Simulation summary

* Ti located at the Σ5 (001) twist grain boundary of fcc Al, one solute per 0.80 nm² of boundary area: DFT (PBEsol) (remark: the same calculation in r2SCAN missed its lab check; may depend on the cell's size) ΔE_seg for the most stable segregation site, bulk Al substitutional reference (negative = attractive) -0.23 eV